First-principles data

the dissociative attachment process e + WOI → I⁻ + WO in the gas phase was studied in CCSD(T)//ωB97X-D3(BJ) (remark: not checked against measurements; some of this molecule's thresholds have a large triples correction; a ground state's spin is unsure), where its minimum energy thermochemically required for the reaction at 0 K equals 0.02 eV.
the gas-phase dissociative ionization e⁻ + MoO2EtCl → MoO2Cl⁺ + C2H5 + 2 e⁻ was studied in r2SCAN-D4//ωB97X-D3(BJ) (remark: not checked against measurements), where its minimum energy thermochemically required for the reaction at 0 K equals 12.00 eV.
the gas-phase dissociative ionization e⁻ + BMe(AsH3) → B(AsH3) + CH3⁺ + 2 e⁻ was studied in PBE0-D3(BJ)//ωB97X-D3(BJ) (remark: not checked against measurements; a ground state's spin is unsure), where its minimum energy thermochemically required for the reaction at 0 K equals 13.61 eV.
the gas-phase dissociative electron attachment e⁻ + GeHMeCl2 → GeHMeCl⁻ + Cl was studied in PBE0-D3(BJ)//ωB97X-D3(BJ) (remark: not checked against measurements), where its minimum energy thermochemically required for the reaction at 0 K equals 2.11 eV.
the gas-phase ion-pair formation e⁻ + V(OiPr) → V⁺ + OiPr⁻ + e⁻ was studied in CCSD(T)//ωB97X-D3(BJ) (remark: not checked against measurements), where its minimum energy thermochemically required for the reaction at 0 K equals 9.03 eV.
electron-impact cracking of NHBr gas to NH⁺ + Br + 2e⁻ was studied in B2GP-PLYP-D3(BJ)//ωB97X-D3(BJ) (remark: not checked against measurements; a ground state's spin is unsure), where its minimum energy thermochemically required for the reaction at 0 K equals 15.55 eV.
Within ωB97M-V//ωB97X-D3(BJ), the gas-phase dissociative electron attachment e⁻ + SiPhCl2 → SiPhCl⁻ + Cl (remark: not checked against measurements) is found to have a minimum energy thermochemically required for the reaction at 0 K of 2.05 eV.
the gas-phase dissociative ionization e⁻ + ZrCl3(OSiMe3) → ZrCl2(OSiMe3)⁺ (rearranged) + Cl + 2 e⁻ was studied in B2GP-PLYP-D3(BJ)//ωB97X-D3(BJ) (remark: not checked against measurements), where its minimum energy thermochemically required for the reaction at 0 K equals 11.68 eV.